Computed values

reaction Ir(acac)3(g) + 69/2 O3(g) → Ir(s) + 15 CO2(g) + 69/2 O2(g) + 21/2 H2O(g), acac: acetylacetonate by optB88-vdW//rev-vdW-DF2 (remark: this method missed its lab check, putting depositions too far uphill) → reaction energy without zero-point or thermal corrections -117.93 eV, reaction free energy ΔG(T = 200 °C, pi = 1 bar for each gas) -134.55 eV, reaction free energy ΔG(T = 300 °C, pi = 1 bar for each gas) -138.09 eV, reaction free energy ΔG(T = 400 °C, pi = 1 bar for each gas) -141.55 eV
the reaction 3/4 [AlH(CH3)2]2(g) + 1/2 [RhCl3]2(g) → Rh(s) + 3/2 Al(CH3)Cl2(g) + 3/2 CH4(g) by r2SCAN+rVV10//rev-vdW-DF2 (remark: this method missed its lab check, putting depositions too far uphill) → reaction energy without zero-point or thermal corrections -5.58 eV, reaction free energy ΔG(T = 200 °C, pi = 1 bar for each gas) -6.52 eV, reaction free energy ΔG(T = 300 °C, pi = 1 bar for each gas) -6.73 eV, reaction free energy ΔG(T = 400 °C, pi = 1 bar for each gas) -6.93 eV
reaction MoO2Cl2(g) + 5/2 Si2H6(g) → MoSi2(s) + SiCl2(g) + 2 SiO(g) + 15/2 H2(g) by rev-vdW-DF2 (remark: this method missed its lab check, putting depositions too far uphill) → reaction energy without zero-point or thermal corrections 0.83 eV, reaction free energy ΔG(T = 200 °C, pi = 1 bar for each gas) -3.32 eV, reaction free energy ΔG(T = 300 °C, pi = 1 bar for each gas) -4.10 eV, reaction free energy ΔG(T = 400 °C, pi = 1 bar for each gas) -4.88 eV
reaction WOCl4(g) + 2 SiCl4(g) + 7 H2(g) → WSi2(s) + 12 HCl(g) + H2O(g) by rev-vdW-DF2 (remark: this method missed its lab check, putting depositions too far uphill) → reaction energy without zero-point or thermal corrections 6.29 eV, reaction free energy ΔG(T = 200 °C, pi = 1 bar for each gas) 4.10 eV, reaction free energy ΔG(T = 300 °C, pi = 1 bar for each gas) 3.60 eV, reaction free energy ΔG(T = 400 °C, pi = 1 bar for each gas) 3.11 eV
reaction Ru(dmbd)(CO)3(g) → Ru(s) + dmbd(g) + 3 CO(g), dmbd: 2,3-dimethylbutadiene by rev-vdW-DF2 (remark: this method missed its lab check, putting depositions too far uphill) → reaction energy without zero-point or thermal corrections 2.86 eV, reaction free energy ΔG(T = 200 °C, pi = 1 bar for each gas) 0.55 eV, reaction free energy ΔG(T = 300 °C, pi = 1 bar for each gas) 0.10 eV, reaction free energy ΔG(T = 400 °C, pi = 1 bar for each gas) -0.33 eV
reaction 27/2 NiSi(s) + NiCp(NO)(g) → 29/4 Ni2Si(s) + 1/4 Si3N4(s) + 1/2 SiO2(s) + 5 SiC(s) + 5/2 H2(g) by optB88-vdW//rev-vdW-DF2 (remark: this method missed its lab check, putting depositions too far uphill) → reaction energy without zero-point or thermal corrections -8.98 eV, reaction free energy ΔG(T = 200 °C, pi = 1 bar for each gas) -9.77 eV, reaction free energy ΔG(T = 300 °C, pi = 1 bar for each gas) -9.84 eV, reaction free energy ΔG(T = 400 °C, pi = 1 bar for each gas) -9.90 eV
reaction RuH2(PF3)4(g) + SiH3CH3(g) → RuSi(s) + 4 PF3(g) + 2 H2(g) + CH4(g) by rev-vdW-DF2 (remark: this method missed its lab check, putting depositions too far uphill) → reaction energy without zero-point or thermal corrections 0.49 eV, reaction free energy ΔG(T = 200 °C, pi = 1 bar for each gas) -3.10 eV, reaction free energy ΔG(T = 300 °C, pi = 1 bar for each gas) -3.79 eV, reaction free energy ΔG(T = 400 °C, pi = 1 bar for each gas) -4.47 eV
the reaction 2 MoO2Cl2(g) + SiH(CH3)3(g) → Mo(s) + MoOCl2(g) + SiCl2(g) + 3 CO(g) + 5 H2(g) by r2SCAN+rVV10//rev-vdW-DF2 (remark: this method missed its lab check, putting depositions too far uphill) → reaction energy without zero-point or thermal corrections 10.17 eV, reaction free energy ΔG(T = 200 °C, pi = 1 bar for each gas) 4.62 eV, reaction free energy ΔG(T = 300 °C, pi = 1 bar for each gas) 3.68 eV, reaction free energy ΔG(T = 400 °C, pi = 1 bar for each gas) 2.73 eV
the reaction 2 Ru(CO)5(g) + 3 SiH3N(CH3)2(g) → Ru2Si3(s) + 3 CH3NCH2(g) + 10 CO(g) + 6 H2(g) by optB88-vdW//rev-vdW-DF2 (remark: this method missed its lab check, putting depositions too far uphill) → reaction energy without zero-point or thermal corrections 7.95 eV, reaction free energy ΔG(T = 200 °C, pi = 1 bar for each gas) -1.96 eV, reaction free energy ΔG(T = 300 °C, pi = 1 bar for each gas) -3.77 eV, reaction free energy ΔG(T = 400 °C, pi = 1 bar for each gas) -5.58 eV
the reaction Co(iPr-dad)2(g) + 3/2 Si2Cl6(g) → CoSi(s) + 2 SiCl2(g) + 2 CH3CN(g) + 3/2 C2H4(g) + 9/2 C2H2(g) + 5 HCl(g) + 2 NH3(g), iPr-dad: 1,4-diisopropyl-1,4-diazabutadiene by RPBE//rev-vdW-DF2 (remark: this method missed its lab check, putting depositions too far uphill) → reaction energy without zero-point or thermal corrections 16.15 eV, reaction free energy ΔG(T = 200 °C, pi = 1 bar for each gas) 3.66 eV, reaction free energy ΔG(T = 300 °C, pi = 1 bar for each gas) 1.37 eV, reaction free energy ΔG(T = 400 °C, pi = 1 bar for each gas) -0.92 eV
TiSi₂(s) formation via TiF₄(g) + 2 Si₂H₆(g) → TiSi₂(s) + 2 SiF₂(g) + 6 H₂(g) by r2SCAN+rVV10//rev-vdW-DF2 (remark: this method missed its lab check, putting depositions too far uphill) → reaction energy without zero-point or thermal corrections 1.95 eV, reaction free energy ΔG(T = 200 °C, pi = 1 bar for each gas) -1.02 eV, reaction free energy ΔG(T = 300 °C, pi = 1 bar for each gas) -1.57 eV, reaction free energy ΔG(T = 400 °C, pi = 1 bar for each gas) -2.13 eV
reaction Rh(C2H4)2Cp(g) + SiHCl3(g) + 3/2 H2(g) → RhSi(s) + CpH(g) + 2 C2H4(g) + 3 HCl(g) by optB88-vdW//rev-vdW-DF2 (remark: this method missed its lab check, putting depositions too far uphill) → reaction energy without zero-point or thermal corrections 1.12 eV, reaction free energy ΔG(T = 200 °C, pi = 1 bar for each gas) -0.77 eV, reaction free energy ΔG(T = 300 °C, pi = 1 bar for each gas) -1.15 eV, reaction free energy ΔG(T = 400 °C, pi = 1 bar for each gas) -1.52 eV
the reaction Nb(CH3)3Cl2(g) + 37/4 SiH2Cl2(g) → NbSi2(s) + 17/4 SiCl4(g) + 3 SiH3CH3(g) + 3 H2(g) + 7/2 HCl(g) by r2SCAN+rVV10//rev-vdW-DF2 (remark: this method missed its lab check, putting depositions too far uphill) → reaction energy without zero-point or thermal corrections -1.14 eV, reaction free energy ΔG(T = 200 °C, pi = 1 bar for each gas) -2.35 eV, reaction free energy ΔG(T = 300 °C, pi = 1 bar for each gas) -2.58 eV, reaction free energy ΔG(T = 400 °C, pi = 1 bar for each gas) -2.80 eV
reaction Pt(CH3)2(CO)2(g) + 2 SiH3Cl(g) → PtSi(s) + SiCl2(g) + 2 CO(g) + 3 H2(g) + 2 CH3(g) by r2SCAN+rVV10//rev-vdW-DF2 (remark: this method missed its lab check, putting depositions too far uphill) → reaction energy without zero-point or thermal corrections 3.95 eV, reaction free energy ΔG(T = 200 °C, pi = 1 bar for each gas) 0.41 eV, reaction free energy ΔG(T = 300 °C, pi = 1 bar for each gas) -0.23 eV, reaction free energy ΔG(T = 400 °C, pi = 1 bar for each gas) -0.87 eV
reaction Ti(C6H6)2(g) + 3/2 [AlI3]2(g) + 9/2 H2(g) → Al3Ti(s) + 2 C6H6(g) + 9 HI(g) by optB88-vdW//rev-vdW-DF2 (remark: this method missed its lab check, putting depositions too far uphill) → reaction energy without zero-point or thermal corrections 8.84 eV, reaction free energy ΔG(T = 200 °C, pi = 1 bar for each gas) 5.79 eV, reaction free energy ΔG(T = 300 °C, pi = 1 bar for each gas) 5.21 eV, reaction free energy ΔG(T = 400 °C, pi = 1 bar for each gas) 4.64 eV
the reaction RhH(PF3)4(g) + Al(C2H5)3(g) → RhAl(s) + 4 PF3(g) + 3 C2H4(g) + 2 H2(g) by RPBE//rev-vdW-DF2 (remark: this method missed its lab check, putting depositions too far uphill) → reaction energy without zero-point or thermal corrections 1.73 eV, reaction free energy ΔG(T = 200 °C, pi = 1 bar for each gas) -3.59 eV, reaction free energy ΔG(T = 300 °C, pi = 1 bar for each gas) -4.55 eV, reaction free energy ΔG(T = 400 °C, pi = 1 bar for each gas) -5.50 eV